Simulation summary

With HSE06 ΔSCF on r²SCAN geometries, we obtain for a vacant oxygen site neighboring a zinc antisite on the gallium site in monoclinic indium gallium zinc oxide (space group P2/m, monoclinic) (Ga and Zn ordered in rows, charge +1, on the O site with 2 Ga at 1.88 to 2.15 Å and 2 Zn at 1.97 Å, atom: O with 1 Zn at 1.94 Å and 3 In at 2.19 to 2.22 Å, 1.9 Å from the defect) (remark: such values missed their lab check) an O 1s core-level shift relative to the same site in the perfect crystal of 0.20 eV and an O 1s core-level shift with respect to the site-averaged pristine bulk value of 0.10 eV.